Compound, Case, Functional, Result
hydroxylated β-Ga₂O₃(010) (5.8 terminal + 5.8 bridging OH per nm²) with adsorbed NO, "molecular adsorption, coverage 0.73 nm⁻²", r²SCAN+rVV10, shortest bond from adsorbate N to surface Ga 2.46 angstrom; d_min(H···N) for O-H···N hydrogen bonds donated by the surface 2.23 angstrom; largest N-O bond length change upon adsorption -0.001 angstrom
SiH2(NEt2)2 adsorbed on bare GaAs(110), "molecular adsorption, coverage 0.55 nm⁻²", r²SCAN+rVV10, shortest bond from adsorbate N to surface Ga 2.19 angstrom; largest Si-N bond length change upon adsorption 0.105 angstrom; largest C-N bond length change upon adsorption 0.038 angstrom; largest Si-H bond length change upon adsorption -0.021 angstrom